Simulation summary

crystal  space group  system  method  remark  result
YAG (Y3Al5O12)  Ia-3d  interstitial W (W_i), Δμ_i = 0 for all elements, relative to the elemental phases  r²SCAN with HSE06 band edges  a lower state may be missing; an unsure finite-size correction; not checked against measurements  midgap formation energy 6.50 eV; favored charge state for the Fermi level at the gap center 4 e
InAl7N8  Cm  S-for-N substitution (SN), atomically ordered alloy, substitution at the 2a Wyckoff site, 4 neighbouring Al atoms, average site–Al distance 1.94 Å, atoms exchanged with the pure elements  rev-vdW-DF2 with HSE06 band edges  not converged with the cell's size; not checked against measurements  midgap formation energy 1.02 eV; favored charge state for the Fermi level at the gap center 1 e
HfZrO4  P-1  Br-for-O substitution (BrO), ordered alloy, Wyckoff position 2i with 1 Hf, 2 Zr and 1 O neighbors at an average distance of 2.20 Å, chemical potentials of the pure elements  HSE06  not checked against measurements  midgap formation energy 5.40 eV; favored charge state for the Fermi level at the gap center 1 e; formation energy in the +1 charge state with the Fermi level at the valence band maximum 2.67 eV; formation energy in the 0 charge state with the Fermi level at the valence band maximum 7.57 eV
wurtzite BeO  P63mc  Cu on Be's site, with the pure elements as reservoirs  HSE06  not checked against measurements  midgap formation energy 5.33 eV; favored charge state for the Fermi level at the gap center -1 e; formation energy in the +1 charge state with the Fermi level at the valence band maximum 4.89 eV; formation energy in the 0 charge state with the Fermi level at the valence band maximum 5.94 eV; formation energy in the -1 charge state with the Fermi level at the valence band maximum 10.11 eV; formation energy in the -3 charge state with the Fermi level at the valence band maximum 28.67 eV
β-SiC  -  interstitial O (O_i), Δμ_i = 0 for all elements, relative to the elemental phases  rev-vdW-DF2 with HSE06 band edges  a lower state may be missing; not checked against measurements  midgap formation energy 1.17 eV; favored charge state for the Fermi level at the gap center 0.00 e
rhombohedral ZnInGaO₄  R3m  B substituting for Zn, chemical potentials referenced to the elemental phases  r²SCAN with HSE06 band edges  not checked against measurements  midgap formation energy -1.72 eV; favored charge state for the Fermi level at the gap center 1 e
2H-WSe2  -  Re-for-W substitution (ReW), Δμ_i = 0 for all elements, relative to the elemental phases  HSE06  a hybrid suits this metal reservoir poorly; not checked against measurements  midgap formation energy 1.21 eV; favored charge state for the Fermi level at the gap center 1 e; formation energy in the +1 charge state with the Fermi level at the valence band maximum 0.45 eV; formation energy in the 0 charge state with the Fermi level at the valence band maximum 1.47 eV; formation energy in the -1 charge state with the Fermi level at the valence band maximum 2.90 eV
2H-WS2  P6_3/mmc  Si-for-W substitution (SiW), Δμ_i = 0 for all elements, relative to the elemental phases  rev-vdW-DF2 with HSE06 band edges  not checked against measurements  midgap formation energy 3.76 eV; favored charge state for the Fermi level at the gap center -1 e
anatase TiO2  I41/amd  C on Ti's site, with the pure elements as reservoirs  rev-vdW-DF2 with HSE06 band edges  not checked against measurements  midgap formation energy 7.21 eV; favored charge state for the Fermi level at the gap center 0.00 e
Dy2O3  Ia-3  interstitial N, with the pure elements as reservoirs  HSE06  a lower state may be missing; the guest's 4f shell is frozen; not checked against measurements  midgap formation energy 4.07 eV; favored charge state for the Fermi level at the gap center 0.00 e; formation energy in the +3 charge state with the Fermi level at the valence band maximum -0.58 eV; formation energy in the +2 charge state with the Fermi level at the valence band maximum 0.14 eV; formation energy in the 0 charge state with the Fermi level at the valence band maximum 4.07 eV; formation energy in the -1 charge state with the Fermi level at the valence band maximum 7.02 eV
zircon-type HfSiO4  -  Mg-for-Hf substitution (MgHf), Δμ_i = 0 for all elements, relative to the elemental phases  rev-vdW-DF2 with HSE06 band edges  not checked against measurements  midgap formation energy 3.84 eV; favored charge state for the Fermi level at the gap center -2 e
cubic perovskite SrTiO3  -  Ga-for-Sr substitution (GaSr), Δμ_i = 0 for all elements, relative to the elemental phases  rev-vdW-DF2 with HSE06 band edges  not checked against measurements  midgap formation energy 4.29 eV; favored charge state for the Fermi level at the gap center 1 e
rutile GeO2  P4_2/mnm  Ga-for-Ge substitution (GaGe), Δμ_i = 0 for all elements, relative to the elemental phases  r²SCAN with HSE06 band edges  not checked against measurements  midgap formation energy 0.28 eV; favored charge state for the Fermi level at the gap center -1 e
InN  -  Zr-for-In substitution (ZrIn), Δμ_i = 0 for all elements, relative to the elemental phases  rev-vdW-DF2 with HSE06 band edges  an unsure finite-size correction; not checked against measurements  midgap formation energy -4.71 eV; favored charge state for the Fermi level at the gap center 1 e
c-In2O3  -  La-for-In substitution (LaIn), at the 24d position, 6 × O at ⟨d⟩ = 2.19 Å, all Δμ = 0 relative to the elements  rev-vdW-DF2 with HSE06 band edges  not checked against measurements  midgap formation energy -3.54 eV; favored charge state for the Fermi level at the gap center 0.00 e
ferroelectric LiNbO3  R3c  Mo on Nb's site, with the pure elements as reservoirs  rev-vdW-DF2 with HSE06 band edges  not checked against measurements  midgap formation energy 2.04 eV; favored charge state for the Fermi level at the gap center 1 e
HfO2  P4_2/nmc  C-for-O substitution (CO), Δμ_i = 0 for all elements, relative to the elemental phases  r²SCAN with HSE06 band edges  an unsure finite-size correction; not checked against measurements  midgap formation energy 7.34 eV; favored charge state for the Fermi level at the gap center 6 e
alpha-Ga2O3  -  Hf-for-Ga substitution (HfGa), Δμ_i = 0 for all elements, relative to the elemental phases  r²SCAN with HSE06 band edges  not checked against measurements  midgap formation energy -4.82 eV; favored charge state for the Fermi level at the gap center 1 e
CaF2  Fm-3m  interstitial C (C_i), Δμ_i = 0 for all elements, relative to the elemental phases  r²SCAN with HSE06 band edges  a lower state may be missing; not checked against measurements  midgap formation energy 7.71 eV; favored charge state for the Fermi level at the gap center 0.00 e
beta-Si3N4  -  Ag-for-Si substitution (AgSi), Δμ_i = 0 for all elements, relative to the elemental phases  HSE06  not checked against measurements  midgap formation energy 8.31 eV; favored charge state for the Fermi level at the gap center -2 e; formation energy in the +1 charge state with the Fermi level at the valence band maximum 11.12 eV; formation energy in the 0 charge state with the Fermi level at the valence band maximum 11.26 eV; formation energy in the -1 charge state with the Fermi level at the valence band maximum 12.20 eV; formation energy in the -2 charge state with the Fermi level at the valence band maximum 14.08 eV
rhombohedral AlF3  -  B-for-Al substitution (BAl), Δμ_i = 0 for all elements, relative to the elemental phases  rev-vdW-DF2 with HSE06 band edges  not checked against measurements  midgap formation energy 6.13 eV; favored charge state for the Fermi level at the gap center 0.00 e
zinc-blende CdS  F-43m  interstitial W, with the pure elements as reservoirs  HSE06  a lower state may be missing; a hybrid suits this metal reservoir poorly; not checked against measurements  midgap formation energy 4.17 eV; favored charge state for the Fermi level at the gap center 2 e; formation energy in the +4 charge state with the Fermi level at the valence band maximum 0.14 eV; formation energy in the +2 charge state with the Fermi level at the valence band maximum 2.06 eV; formation energy in the +1 charge state with the Fermi level at the valence band maximum 3.73 eV
zircon-type ZrSiO4  -  Al-for-Si substitution (AlSi), Δμ_i = 0 for all elements, relative to the elemental phases  HSE06  not checked against measurements  midgap formation energy 0.69 eV; favored charge state for the Fermi level at the gap center -1 e; formation energy in the 0 charge state with the Fermi level at the valence band maximum 3.30 eV; formation energy in the -1 charge state with the Fermi level at the valence band maximum 3.92 eV
diamond cubic Si  Fd-3m  Ru on Si's site, with the pure elements as reservoirs  rev-vdW-DF2 with HSE06 band edges  not checked against measurements  midgap formation energy 1.08 eV; favored charge state for the Fermi level at the gap center 0.00 e